Computed values

Formula & Space group & Case & Method & Remark & Calculated bandgap of the photodiode absorber [eV] \\
\hline
rhombohedral Al$_4$C$_3$ & - & wavelength: 355, thickness: 2000, diameter: 50, bias: 3, gap: HSE06, bands: semilocal & HSE06, without spin-orbit coupling & - & 2.16 \\
CaAl2C2 & P-3m1 & wavelength: 405, thickness: 400, diameter: 20, bias: 0.8, gap: HSE06, bands: semilocal, shift: 0.2 & HSE06, with a shift set by hand & with an input set by hand & 1.79 \\
Ge8Se7S & P-1 & - & HSE06, with r2SCAN's spin-orbit correction & - & 1.39 \\
InO(OH) & Pmn2$_1$, orthorhombic & wavelength: 248, thickness: 2000, diameter: 50, bias: 3, gap: HSE06, bands: semilocal & HSE06, with r2SCAN's spin-orbit correction & - & 3.61 \\
Se8S & C2 & wavelength: 580, thickness: 500, diameter: 5, bias: 0, gap: G0W0, bands: semilocal & G0W0@r2SCAN, with r2SCAN's spin-orbit correction & - & 1.77 \\
Bi2HfO4F2 & I4/mmm & wavelength: 248, thickness: 2000, diameter: 80, bias: 5, gap: HSE06, bands: semilocal & HSE06, with r2SCAN's spin-orbit correction & - & 3.76 \\
BaMgBiH & P4/nmm, tetragonal & wavelength: 980, thickness: 1000, diameter: 20, bias: 1, gap: HSE06, bands: hse06 & HSE06, with r2SCAN's spin-orbit correction & - & 0.77 \\
Cu2InGaO4 & P-3m1 & - & HSE06, with r2SCAN's spin-orbit correction & - & 1.88 \\
FeGeSi$_{30}$ & P1, triclinic & - & HSE06, with r2SCAN's spin-orbit correction & - & 1.23 \\
Zn$_2$GeSiAs$_4$ & I$\bar{4}$, tetragonal & wavelength: 630, thickness: 500, diameter: 5, bias: 0, gap: HSE06, bands: semilocal & HSE06, with r2SCAN's spin-orbit correction & - & 1.34 \\
K2Sn2O3 & Pmmn & - & HSE06, with r2SCAN's spin-orbit correction & - & 1.67 \\
LaGaGeO5 & Pbam & - & HSE06, with r2SCAN's spin-orbit correction & - & 4.53 \\